Simulation summary

compound; space group; functional; ΔHf [eV/atom]
AlOF; Pnma; r2SCAN+rVV10; -3.56